Calculations on the gas-phase reaction PtCl2(CO)2 + PH3 → Pt(PH2)Cl(CO)2 + HCl with ωB97M-V//ωB97X-D3(BJ) (remark: this method missed its lab check on transition metals' reaction enthalpies) yield a molar reaction enthalpy ΔrH at T = 298 K of -8.2 kJ mol⁻¹, a ΔG_rxn (100 °C, 1 bar) of -10.4 kJ mol⁻¹, a ΔG_rxn (200 °C, 1 bar) of -11.1 kJ mol⁻¹, a ΔG_rxn (300 °C, 1 bar) of -11.9 kJ mol⁻¹ and a ΔG_rxn (400 °C, 1 bar) of -12.8 kJ mol⁻¹.
With ωB97M-V//ωB97X-D3(BJ), we obtain for the vapor-phase reaction CpNi(allyl) + BCl3 ⟶ CpNiCl + BCl2CH2CHCH2 (remark: not checked against measurements) a molar reaction enthalpy ΔrH at T = 298 K of -16.5 kJ mol⁻¹, a ΔG_rxn (100 °C, 1 bar) of -32.1 kJ mol⁻¹, a ΔG_rxn (200 °C, 1 bar) of -35.3 kJ mol⁻¹, a ΔG_rxn (300 °C, 1 bar) of -38.3 kJ mol⁻¹ and a ΔG_rxn (400 °C, 1 bar) of -41.1 kJ mol⁻¹.
With r2SCAN-D4//ωB97X-D3(BJ), we obtain for the gas-phase reaction NbCl4I + HI → NbCl3I2 + HCl (remark: the same calculation in ωB97M-V missed its lab check on transition metals' reaction enthalpies) a molar reaction enthalpy ΔrH at T = 298 K of 9.3 kJ mol⁻¹.
Calculations on the formation of Mo(N(CH3)2)Br3 and SiH3Br from MoBr4 and SiH3N(CH3)2 by gas-phase ligand exchange with ωB97M-V//ωB97X-D3(BJ) (remark: not checked against measurements) yield a molar reaction enthalpy ΔrH at T = 298 K of -26.7 kJ mol⁻¹, a ΔG_rxn (100 °C, 1 bar) of -28.8 kJ mol⁻¹, a ΔG_rxn (200 °C, 1 bar) of -29.4 kJ mol⁻¹, a ΔG_rxn (300 °C, 1 bar) of -30.1 kJ mol⁻¹ and a ΔG_rxn (400 °C, 1 bar) of -30.8 kJ mol⁻¹.
With CCSD(T)//ωB97X-D3(BJ), we obtain for the vapor-phase conversion of IrCl3 to Ir(CH3CH(CH3)O)Cl2 by protonolysis with CH3CH(CH3)OH (byproduct HCl) (remark: the same calculation in ωB97M-V missed its lab check on transition metals' reaction enthalpies; strong spin-orbit coupling is left out) a molar reaction enthalpy ΔrH at T = 298 K of -2.8 kJ mol⁻¹.
Calculations on the gas-phase silylation Ti(CH3)Cl3 + SiHCl3 → Ti(SiCl3)Cl3 + CH4 with r2SCAN-D4//ωB97X-D3(BJ) (remark: not checked against measurements) yield a molar reaction enthalpy ΔrH at T = 298 K of -0.2 kJ mol⁻¹.
With PW6B95-D3(BJ)//ωB97X-D3(BJ), we obtain for the gas-phase reaction SiHF3 + H2 → SiH2F2 + HF a molar reaction enthalpy ΔrH at T = 298 K of 148.1 kJ mol⁻¹.
Calculations on the oxidative addition reaction Rh(CH2CHCH2)(CO)2 + N2H4 → Rh(CH2CHCH2)(NH2)2(CO)2 in the gas phase with PW6B95-D3(BJ)//ωB97X-D3(BJ) (remark: the same calculation in ωB97M-V missed its lab check on transition metals' reaction enthalpies; a species has a lower, rearranged form) yield a molar reaction enthalpy ΔrH at T = 298 K of 46.8 kJ mol⁻¹.
With PBE0-D3(BJ)//ωB97X-D3(BJ), we obtain for the gas-phase ligand exchange ReF6 + SiCl4 → ReClF5 + SiCl3F (remark: not checked against measurements; strong spin-orbit coupling is left out) a molar reaction enthalpy ΔrH at T = 298 K of -42.2 kJ mol⁻¹.
With CCSD(T)//ωB97X-D3(BJ), we obtain for the gas-phase reaction Ti(CH3O)2Br2 + CH3OH → Ti(CH3O)3Br + HBr (remark: the same calculation in ωB97M-V missed its lab check on transition metals' reaction enthalpies) a molar reaction enthalpy ΔrH at T = 298 K of 15.8 kJ mol⁻¹.
Calculations on the gas-phase protolysis Pt(CH3)(NH2)(cod) + NH3 → Pt(NH2)2(cod) + CH4 (cod: 1,5-cyclooctadiene) with r2SCAN-D4//ωB97X-D3(BJ) (remark: the same calculation in ωB97M-V missed its lab check on transition metals' reaction enthalpies) yield a molar reaction enthalpy ΔrH at T = 298 K of -8.8 kJ mol⁻¹.
Calculations on the gas-phase abstraction Ru(CH2CHCHCH2)(PhEt) + Br → Ru(cyclo[C(CHCH3)CHCHCHCHCH])(CH2CHCHCH2) + HBr (PhEt: ethylbenzene) with PW6B95-D3(BJ)//ωB97X-D3(BJ) (remark: the same calculation in ωB97M-V missed its lab check on transition metals' reaction enthalpies) yield a molar reaction enthalpy ΔrH at T = 298 K of 2.2 kJ mol⁻¹.
Calculations on the gas-phase reaction Si(CH3)3(OH) + H2O → Si(CH3)2(OH)2 + CH4 with CCSD(T)//ωB97X-D3(BJ) yield a molar reaction enthalpy ΔrH at T = 298 K of -116.4 kJ mol⁻¹.
Calculations on the gas-phase ligand exchange Co(Me-amd)2 + BH3 → CoH(Me-amd) + BH2N(C(CH3)(NCH3))(CH3) (Me-amd: N,N'-dimethylacetamidinate) with ωB97M-V//ωB97X-D3(BJ) (remark: not checked against measurements) yield a molar reaction enthalpy ΔrH at T = 298 K of -2.9 kJ mol⁻¹, a ΔG_rxn (100 °C, 1 bar) of -21.0 kJ mol⁻¹, a ΔG_rxn (200 °C, 1 bar) of -26.3 kJ mol⁻¹, a ΔG_rxn (300 °C, 1 bar) of -31.6 kJ mol⁻¹ and a ΔG_rxn (400 °C, 1 bar) of -37.0 kJ mol⁻¹.
With CCSD(T)//ωB97X-D3(BJ), we obtain for the gas-phase reaction GeCl4 + CH3CH2OH → GeCl3OCH2CH3 + HCl a molar reaction enthalpy ΔrH at T = 298 K of 7.4 kJ mol⁻¹.
Calculations on the gas-phase protolysis SiH3N(CH3)2 + (CH3)3CNH2 → SiH3NHC(CH3)3 + HN(CH3)2 with CCSD(T)//ωB97X-D3(BJ) yield a molar reaction enthalpy ΔrH at T = 298 K of 2.5 kJ mol⁻¹.
Calculations on the gas-phase ligand-exchange reaction InH(CH3)2 + AlH3 → InH2(CH3) + AlH2(CH3) with PBE0-D3(BJ)//ωB97X-D3(BJ) (remark: not checked against measurements) yield a molar reaction enthalpy ΔrH at T = 298 K of -25.5 kJ mol⁻¹.
With r2SCAN-D4//ωB97X-D3(BJ), we obtain for the gas-phase oxidative addition Ir(C2H4)Cp + Cl2 → Ir(C2H4)CpCl2 (remark: the same calculation in ωB97M-V missed its lab check on transition metals' reaction enthalpies) a molar reaction enthalpy ΔrH at T = 298 K of -372.0 kJ mol⁻¹.
With ωB97M-V//ωB97X-D3(BJ), we obtain for the gas-phase abstraction Rh(Me-amd)(CO)2 + F → Rh(CH3NC(CH2)NCH3)(CO)2 + HF (Me-amd: N,N'-dimethylacetamidinate) (remark: this method missed its lab check on transition metals' reaction enthalpies) a molar reaction enthalpy ΔrH at T = 298 K of -156.1 kJ mol⁻¹, a ΔG_rxn (100 °C, 1 bar) of -161.4 kJ mol⁻¹, a ΔG_rxn (200 °C, 1 bar) of -163.4 kJ mol⁻¹, a ΔG_rxn (300 °C, 1 bar) of -165.6 kJ mol⁻¹ and a ΔG_rxn (400 °C, 1 bar) of -167.9 kJ mol⁻¹.
Calculations on the gas-phase reaction Ga(C2H5)2F + HF → Ga(C2H5)F2 + C2H6 with CCSD(T)//ωB97X-D3(BJ) yield a molar reaction enthalpy ΔrH at T = 298 K of -99.9 kJ mol⁻¹.
Calculations on the abstraction reaction SiH(CH3)3 + CH3 → Si(CH3)3 + CH4 in the gas phase with CCSD(T)//ωB97X-D3(BJ) yield a molar reaction enthalpy ΔrH at T = 298 K of -40.8 kJ mol⁻¹.
Calculations on the gas-phase abstraction Ti(N(CH3)2)2Cl2 + SiCl3 → Ti(N(CH3)2)2Cl + SiCl4 with r2SCAN-D4//ωB97X-D3(BJ) (remark: the same calculation in ωB97M-V missed its lab check on transition metals' reaction enthalpies) yield a molar reaction enthalpy ΔrH at T = 298 K of 14.2 kJ mol⁻¹.
With PBE0-D3(BJ)//ωB97X-D3(BJ), we obtain for the gas-phase oxidative addition Rh(EtCp) + H2O → RhH(EtCp)(OH) (remark: the same calculation in ωB97M-V missed its lab check on transition metals' reaction enthalpies) a molar reaction enthalpy ΔrH at T = 298 K of -111.2 kJ mol⁻¹.
Calculations on the gas-phase ligand-exchange reaction RuHF4 + BH3 → RuH2F3 + BH2F with PW6B95-D3(BJ)//ωB97X-D3(BJ) (remark: not checked against measurements; a species has a lower, rearranged form; a species is a high-lying doublet, not what would really form) yield a molar reaction enthalpy ΔrH at T = 298 K of -61.4 kJ mol⁻¹.
Calculations on the gas-phase reaction AlH(CH3)2 + CH3SH → AlH(CH3S)(CH3) + CH4 with PBE0-D3(BJ)//ωB97X-D3(BJ) yield a molar reaction enthalpy ΔrH at T = 298 K of -116.0 kJ mol⁻¹.
Calculations on the gas-phase ligand exchange SiH3N(CH3)2 + Ga(CH3)3 → SiH2(CH3)(N(CH3)2) + GaH(CH3)2 with ωB97M-V//ωB97X-D3(BJ) (remark: not checked against measurements) yield a molar reaction enthalpy ΔrH at T = 298 K of -15.7 kJ mol⁻¹, a ΔG_rxn (100 °C, 1 bar) of -13.6 kJ mol⁻¹, a ΔG_rxn (200 °C, 1 bar) of -13.1 kJ mol⁻¹, a ΔG_rxn (300 °C, 1 bar) of -12.6 kJ mol⁻¹ and a ΔG_rxn (400 °C, 1 bar) of -12.2 kJ mol⁻¹.
Calculations on the gas-phase abstraction Rh(EtCp)(CO)2 + H → Rh(cyclo[C(CHCH3)CHCHCHCH])(CO)2 + H2 with r2SCAN-D4//ωB97X-D3(BJ) (remark: the same calculation in ωB97M-V missed its lab check on transition metals' reaction enthalpies) yield a molar reaction enthalpy ΔrH at T = 298 K of -87.0 kJ mol⁻¹.
With PBE0-D3(BJ)//ωB97X-D3(BJ), we obtain for the vapor-phase conversion of HfCl4 to Hf(CH3C(O)O)Cl3 by protonolysis with CH3C(O)OH (byproduct HCl) (remark: the same calculation in ωB97M-V missed its lab check on transition metals' reaction enthalpies) a molar reaction enthalpy ΔrH at T = 298 K of -11.6 kJ mol⁻¹.
Calculations on the gas-phase silylation Ta(N(CH3)2)5 + Si2H6 → Ta(N(CH3)2)4(SiH3) + SiH3N(CH3)2 with PBE0-D3(BJ)//ωB97X-D3(BJ) (remark: not checked against measurements) yield a molar reaction enthalpy ΔrH at T = 298 K of 14.8 kJ mol⁻¹.
With PW6B95-D3(BJ)//ωB97X-D3(BJ), we obtain for the gas-phase ligand-exchange reaction RuHF4 + SiH4 → RuH2F3 + SiH3F (remark: not checked against measurements; a species has a lower, rearranged form; a species is a high-lying doublet, not what would really form) a molar reaction enthalpy ΔrH at T = 298 K of -30.9 kJ mol⁻¹.
With ωB97M-V//ωB97X-D3(BJ), we obtain for the gas-phase reaction In(CH3)2Cl + HCl → In(CH3)Cl2 + CH4 a molar reaction enthalpy ΔrH at T = 298 K of -129.6 kJ mol⁻¹, a ΔG_rxn (100 °C, 1 bar) of -125.8 kJ mol⁻¹, a ΔG_rxn (200 °C, 1 bar) of -124.8 kJ mol⁻¹, a ΔG_rxn (300 °C, 1 bar) of -123.6 kJ mol⁻¹ and a ΔG_rxn (400 °C, 1 bar) of -122.2 kJ mol⁻¹.
Calculations on the gas-phase protolysis TiCl3F + HF → TiCl2F2 + HCl with r2SCAN-D4//ωB97X-D3(BJ) (remark: the same calculation in ωB97M-V missed its lab check on transition metals' reaction enthalpies) yield a molar reaction enthalpy ΔrH at T = 298 K of -28.2 kJ mol⁻¹.